{"compound": "RuO2", "space_group": "#136", "system": "N interstitial (N_i), ground-state configuration, N kicks out O and occupies its site, 1 O neighbours, host O off lattice sites, μ_N from N2(g)", "method": "PBEsol on rescaled r2SCAN geometries", "remark": "not checked against measurements; run without spin, though r2SCAN would give the crystal moments", "heat of solution without zero-point correction [eV]": 3.60, "solution energy including r2SCAN zero-point energy [eV]": 3.63}
{"compound": "Mo2N", "space_group": "I41/amd", "system": "Hf on Mo's site", "method": "RPBE on r2SCAN geometries", "remark": "not checked against measurements; the host's order may not be its lowest; the perfect host can distort, which makes this less sure; may not be converged with the cell's size", "dissolution energy of Hf with elemental bulk Hf and Mo as reference states [eV]": -1.91}
{"compound": "Ti2AlN", "space_group": "P63/mmc", "system": "Sc on Ti's site", "method": "optB86b-vdW on r2SCAN geometries", "remark": "not checked against measurements", "dissolution energy of Sc with elemental bulk Sc and Ti as reference states [eV]": 0.25}
{"compound": "As2Se3 glass", "system": "one NH3 molecule, lowest-energy solute site in one amorphous cell, centred 2.76 Å from the nearest atom of the solute-free host, minimum solute–host separation r(N–As) = 2.42 Å", "method": "r2SCAN+rVV10", "remark": "not checked against measurements; a learned potential made the glass", "solution energy (relative to the free gas, negative if bound) [eV]": -0.80, "zero-point vibrational energy (ZPVE) correction to the solution energy [eV]": 0.09}
{"compound": "an extra Ti atom in amorphous SiO2", "system": "charge 0, mean over cells' lowest sites", "method": "PBEsol on r2SCAN geometries", "remark": "not checked against measurements; a learned potential made the glass", "solution energy referenced to bulk Ti [eV]": 1.96, "solution energy relative to an isolated Ti atom [eV]": -3.87}
{"compound": "additional Ni atom dissolved in a-SiC:H (42% H)", "system": "defect charge +2, E_F at mid-gap, mean over cells (lowest-energy site in each)", "method": "PBEsol on r2SCAN geometries", "remark": "not checked against measurements; the glass is a bond-switching model", "solution energy referenced to bulk Ni [eV]": 3.47, "solution energy relative to an isolated Ni atom [eV]": -1.99}
{"compound": "an extra Ir atom in amorphous La2Si2O7", "system": "charge +1, Fermi level at mid-gap, mean over cells' lowest sites", "method": "DD-PBE0 on r2SCAN geometries", "remark": "not checked against measurements; a learned potential made the glass", "solution energy relative to an isolated Ir atom [eV]": -3.68}
{"compound": "HfB2", "space_group": "#191", "system": "Os interstitial (Os_i)", "method": "r²SCAN", "remark": "not checked against measurements; may not be converged with the cell's size; it pushes an atom of B off its site", "solution energy of Os relative to bulk Os [eV]": 10.26}
{"compound": "V2N", "space_group": "#162", "system": "Fe substitutional on N (Fe_N), most stable of the symmetry-inequivalent sites, chemical-potential limits from the pure elements or the onset of spontaneous vacancies, other compounds neglected", "method": "optB86b-vdW on r2SCAN geometries", "remark": "not checked against measurements", "Fe impurity formation energy in the V-rich limit, referenced to bulk Fe [eV]": 2.19, "Fe impurity formation energy in the N-rich limit, referenced to bulk Fe [eV]": 5.47}
{"compound": "WSi2", "space_group": "#139", "system": "nitrogen trapped by the silicon vacancy, N coordinated by 1 Si and 4 W, vacancy formation energy included, N from NH3 releasing H2, removed Si referenced to elemental Si", "method": "PBEsol on rescaled r2SCAN geometries", "remark": "not checked against measurements; vacancy energies converge slowly with the cell's size in this crystal", "heat of solution without zero-point correction [eV]": 4.55, "solution energy including r2SCAN zero-point energy [eV]": 4.12}
{"compound": "added Sb atom in a-Hf41Si11N48", "system": "largest-void insertion with ionic relaxation, mean of the per-site values", "method": "r²SCAN", "remark": "not checked against measurements; a learned potential made the glass", "solution energy referenced to bulk Sb [eV]": 1.03}
{"compound": "OsAl", "space_group": "Pm-3m", "system": "Sb on Al's site", "method": "RPBE on r2SCAN geometries", "remark": "not checked against measurements", "dissolution energy of Sb with elemental bulk Sb and Al as reference states [eV]": 1.90}
{"compound": "IrSi", "space_group": "#62", "system": "Ta interstitial (Ta_i)", "method": "PBEsol on r2SCAN geometries", "remark": "not checked against measurements; it pushes an atom of Ir off its site", "solution energy of Ta relative to bulk Ta [eV]": 2.39}
{"compound": "AlNi3", "space_group": "#221", "system": "iodine trapped by the aluminum vacancy, iodine absorbed from gaseous I2 at a site bordered by 12 Ni, counting the cost of creating the vacancy by moving one Al to its elemental phase", "method": "r²SCAN", "remark": "not checked against measurements; run without spin, though r2SCAN would give the crystal moments", "heat of solution without zero-point correction [eV]": 3.87, "E_sol (with ZPE) [eV]": 3.89}
{"compound": "AlRh", "space_group": "#221", "system": "Cd substitutional on Rh (CdRh)", "method": "PBEsol on r2SCAN geometries", "remark": "not checked against measurements; may not be converged with the cell's size", "dissolution energy of Cd with elemental bulk Cd and Rh as reference states [eV]": 3.66}
{"compound": "Ni3Si", "space_group": "#221", "system": "phosphorus trapped by the silicon vacancy, P coordinated by 12 Ni, vacancy formation energy included, P from PH3 releasing H2, removed Si referenced to elemental Si", "method": "r2SCAN+rVV10 on rescaled r2SCAN geometries", "remark": "not checked against measurements", "heat of solution without zero-point correction [eV]": 0.49, "solution energy including r2SCAN zero-point energy [eV]": 0.29}